{"formula": "Zr2Hf2Ge3", "sg": "C2/m", "case": "on the lattice of Zr2Ti2Ge3", "xc": "DFT-PBEsol", "density of states within about 0.2 eV of the Fermi energy [states/eV per atom]": 0.484}
{"formula": "Sn2Rh2YMg", "sg": "P-3m1", "xc": "MACE-MPA-0 (machine-learned potential)", "atomic volume [Å³ per atom]": 20.4}
{"formula": "AuSrGe2", "sg": "Cmcm", "xc": "DFT-PBEsol", "atomic volume [Å³ per atom]": 22.6}
{"formula": "CdFeGe2As4", "sg": "I-4", "xc": "DFT-PBEsol", "E_f [eV/atom]": 0.07}
{"formula": "Rb2MnFeC6N6", "sg": "Fm-3m", "case": "-1% uniaxial strain along [111]", "xc": "DFT-PBEsol", "atomic volume [Å³ per atom]": 15.1}
{"formula": "AlCd2AgSe4", "sg": "Fmm2", "xc": "DFT (r2SCAN)", "atomic volume [Å³ per atom]": 26.7}
{"formula": "WMoSSe3", "sg": "P21/m", "xc": "GFN1-xTB (tight binding)", "remark": "doubtful: it relaxed to a cell whose proportions differ from the given one's by over 8%", "atomic volume [Å³ per atom]": 18.8}
{"formula": "WNbTe4", "case": "two-dimensional structure", "xc": "DFT (r2SCAN)", "WF [eV]": 5.07}